## Ge replacing Al near the interface of an amorphous Al$_{2}$O$_{3}$ layer on amorphous InGa$_{3}$Zn$_{2}$O$_{8}$, distance to interface 1 = 0.1 Å, in a-InGa$_{3}$Zn$_{2}$O$_{8}$, O coordination number 5
r²SCAN results
remark: one site in one model; shallow levels aren't counted
charge state stable throughout the band gap of amorphous InGa$_{3}$Zn$_{2}$O$_{8}$: 1 e